* Ni lattice-matched in-plane to an Au(110) substrate: DFT-PBEsol (remark: the same calculation in r2SCAN+rVV10 missed its lab check on wetting; two layers have merged into one denser, buckled layer) formation energy per atom of monolayer 3 relative to the unstrained bulk metal -0.12 eV
* Pb lattice-matched in-plane to an Zr(0001) substrate: rev-vdW-DF2 (remark: the same calculation in r2SCAN+rVV10 missed its lab check on wetting; the program warned about an electronic state; a layer relaxed to another structure in this method) formation energy per atom of monolayer 3 relative to the unstrained bulk metal 0.11 eV